DFT results

crystal  system  method  remark  maximum Gibbs energy rise from the reactants or any minimum to a later transition state at 25 °C [kJ/mol]  log₁₀(k_TST/s⁻¹) per bond (25 °C, [preassociated etchant] = 1 M)
Si-Si bond oxidation step in aqueous H2SO5 for Si(OH)F-Si on a (100)-like edge of a ten-atom cage cluster cut from bulk Si and terminated with H  3 extra explicit H2O, preassociated etchant at 1 mol/L, multistep oxidation  r²SCAN-D4/SMD//B3LYP-D4  this method missed its lab check; a lower path may exist  54.7  3.2
the aqueous cleavage of the Si-O bond of Si(OH)3-OGe(OH)3 (a cluster model of SiGe's oxide) by HF2⁻ with NH4⁺  3 further explicit waters, etchant at 1 mol/L, its parts already together, associative path  ωB97M-V/SMD//B3LYP-D4  this method missed its lab check  43.1  5.2